Calculated properties

Compound, Space group, System, Theory, Result
SrCaAu2Ga2, "P-3m1, No. 164", -, optPBE-vdW, D(E) averaged from about 0.2 eV below to about 0.2 eV above E_F 0.550 states/eV per atom
TiW2NbC2, "Pm, No. 6", -, r²SCAN, D(E) averaged from about 0.2 eV below to about 0.2 eV above E_F 0.363 states/eV per atom; direction-averaged ω_p 4.095 eV; ρ × λ (directional average) 14.73 10⁻¹⁶ Ω m²
Ti5Ru, "Cmmm, No. 65", "ε_[100] = +2%, uniaxial", r²SCAN, D(E) averaged from about 0.2 eV below to about 0.2 eV above E_F 1.129 states/eV per atom; E_strain 3.614 meV/atom; uniaxial stress σ (positive in tension) 3.621 GPa
Cu4GaAl3, "P4/mmm, No. 123", -, AM05, D(E) averaged from about 0.2 eV below to about 0.2 eV above E_F 0.270 states/eV per atom
Pd3HfSe5, "R3, No. 146", -, GGA-PBEsol, D(E) averaged from about 0.2 eV below to about 0.2 eV above E_F 0.270 states/eV per atom; G_H 35.10 GPa; VRH Young's modulus 94.13 GPa; elastic stiffness coefficient c11 163.2 GPa; elastic stiffness coefficient c12 79.31 GPa; elastic stiffness coefficient c13 83.86 GPa
ScTiMn4, "F-43m, No. 216", "(111) biaxial strain, ε = -2%", GGA-PBEsol, D(E) averaged from about 0.2 eV below to about 0.2 eV above E_F 1.207 states/eV per atom; spin polarization near E_F 27.67 %; largest on-site spin moment 0.857 μB; E_strain 7.872 meV/atom; average in-plane stress (σ_xx + σ_yy)/2 (tensile > 0) -5.487 GPa
CoRh2Pt, I-4m2, on the lattice of RuRh2Pt, MS0, D(E) averaged from about 0.2 eV below to about 0.2 eV above E_F 1.255 states/eV per atom; mean Fermi velocity ⟨v_F⟩ 3.006 10⁵ m/s; spin polarization near E_F -37.38 %; largest on-site spin moment 2.228 μB
YPt2Zn, "I4/mmm, No. 139", -, GGA-PBEsol, D(E) averaged from about 0.2 eV below to about 0.2 eV above E_F 0.335 states/eV per atom; mean Fermi velocity ⟨v_F⟩ 6.894 10⁵ m/s; G_H 40.47 GPa; VRH Young's modulus 111.4 GPa; elastic stiffness coefficient c11 168.4 GPa; elastic stiffness coefficient c12 138.8 GPa
Nb4AlSiC2, "P-6m2, No. 187", -, r²SCAN, D(E) averaged from about 0.2 eV below to about 0.2 eV above E_F 0.324 states/eV per atom
Al3N2As, "P3m1, No. 156", -, BEEF-vdW, D(E) averaged from about 0.2 eV below to about 0.2 eV above E_F 0.171 states/eV per atom
TiNbCN, "Pmm2, No. 25", -, r2SCAN+SOC, D(E) averaged from about 0.2 eV below to about 0.2 eV above E_F 0.648 states/eV per atom; mean Fermi velocity ⟨v_F⟩ 2.772 10⁵ m/s
MgPt2In, "P4/mmm, No. 123", constrained to the MgNi2In lattice, HSE, D(E) averaged from about 0.2 eV below to about 0.2 eV above E_F 0.278 states/eV per atom; mean Fermi velocity ⟨v_F⟩ 10.04 10⁵ m/s
SrCa3Ge4, "Cm, No. 8", "ε_[100] = +1%, uniaxial", OFR2, D(E) averaged from about 0.2 eV below to about 0.2 eV above E_F 0.386 states/eV per atom
Fe5Al3, "Im-3m, No. 229", -, r2SCAN+rVV10, D(E) averaged from about 0.2 eV below to about 0.2 eV above E_F 0.782 states/eV per atom; spin polarization near E_F -52.05 %; largest on-site spin moment 2.754 μB
BaSrNb2O6, "Fm-3m, No. 225", pressure: 10 GPa, r2SCAN+rVV10, D(E) averaged from about 0.2 eV below to about 0.2 eV above E_F 0.225 states/eV per atom
Al2Rh, C2/m, -, r²SCAN, D(E) averaged from about 0.2 eV below to about 0.2 eV above E_F 0.423 states/eV per atom; direction-averaged ω_p 5.050 eV; ρ × λ (directional average) 11.94 10⁻¹⁶ Ω m²
CaZnAl, "P4/nmm, No. 129", -, MS2, D(E) averaged from about 0.2 eV below to about 0.2 eV above E_F 0.471 states/eV per atom
LaGa2AlSb4, "C2/m, No. 12", constrained to the InGa2AlSb4 lattice, vdW-DF-C09, D(E) averaged from about 0.2 eV below to about 0.2 eV above E_F 0.491 states/eV per atom
SrCuSi, "P6_3/mmc, No. 194", -, M06-SX, D(E) averaged from about 0.2 eV below to about 0.2 eV above E_F 0.295 states/eV per atom
AlB2, "P6/mmm, No. 191", -, r2SCAN+D3(BJ), D(E) averaged from about 0.2 eV below to about 0.2 eV above E_F 0.113 states/eV per atom
SrZn2P, "I-4m2, No. 119", constrained to the SrAu2P lattice, r2SCAN+rVV10, D(E) averaged from about 0.2 eV below to about 0.2 eV above E_F 0.350 states/eV per atom; mean Fermi velocity ⟨v_F⟩ 5.778 10⁵ m/s
Ca4La2AlInO2, "I4/mmm, No. 139", -, HSE, D(E) averaged from about 0.2 eV below to about 0.2 eV above E_F 0.130 states/eV per atom
Ga3AlP2Sb2, "P3m1, No. 156", -, GGA-PBEsol, D(E) averaged from about 0.2 eV below to about 0.2 eV above E_F 0.050 states/eV per atom
GeSi8C, R3m, at 16 GPa, revTPSS, D(E) averaged from about 0.2 eV below to about 0.2 eV above E_F 0.102 states/eV per atom